Simulation summary

| formula | space group | functional | remark | result |
|---|---|---|---|---|
| MgLa2O4 | I4/mmm | DFT (r2SCAN) | - | a-axis lattice constant 3.888 angstrom; c 12.52 angstrom; mass per unit volume 6.426 g/cm^3; average nearest-neighbor distance ⟨d$_{NN}$⟩ 2.132 angstrom; mean La–neighbor distance (9 nearest neighbors) 2.653 angstrom |
| TiMoN2 | P-6m2 | PW91 | doubtful: it includes the strain energy of another functional's geometry | enthalpy of formation -1.03 eV per atom |